First-principles data

Q: What does r2SCAN meta-GGA give for SrTi$_{4}$O$_{9}$ (space group Pmmn, #59)?
A: The E$_{form}$ is -3.34 eV/atom.

Q: What does r2SCAN meta-GGA give for Y$_{4}$Si$_{2}$O$_{7}$S$_{3}$ (space group I4$_{1}$/amd, #141)?
A: The E$_{form}$ is -3.17 eV/atom.

Q: What does r2SCAN meta-GGA give for Sc$_{2}$Si (space group Cmcm, #63)?
A: The E$_{form}$ is -0.62 eV/atom.

Q: What does r2SCANh give for bronze-phase TiO$_{2}$?
A: The E$_{form}$ is -3.37 eV/atom.
Measurements on TiO2 (rutile, P42/mnm) find a formation enthalpy of -945 kJ/mol (298.15 K).